{"formula": "BaNiPb3", "sg": "I4mm", "xc": "PET-OMat-S (machine-learned potential)", "ΔHf [eV per atom]": -0.3}
{"formula": "TaNb2S3Se3", "sg": "Cm", "xc": "rev-vdW-DF2", "⟨d⟩ from the Nb site to its 6 NNs [Å]": 2.555}